Simulation summary

Sc2SeO in R-3m / TM / calculated band gap 0.00 eV
Al4PAs3 in P-4m2, tetragonal / hybrid DFT (HSE06) / calculated band gap 2.00 eV